DFT results

BeZnCd2Se4 (P-42m) / r²SCAN+D4 (remark: doubtful: the cell and its end members may not have kept one structure) / enthalpy of mixing ΔH_mix from the P-43m end members BeZn3Se4 and BeCd3Se4: 12.60 meV per atom